r2SCAN+rVV10 gives an interstitial Ar atom in tetragonal ordered Ga0.5Al0.5Sb (P-4m2) (alloy with ordered site occupancies) a Bader charge of the Ar atom in charge state 0 of -0.20 e.